Computed values

hydrogen interstitial in melt-quenched amorphous InGaZnO4 (3 K/ps), S5 (168-atom structural model) by DFT (r2SCAN) (remark: a learned potential made the glass; not checked against measurements) => mean energy over all O sites, relative to the most stable form found (charge +1) 0.75 eV, standard deviation of the energy over all O sites (charge +1) 0.34 eV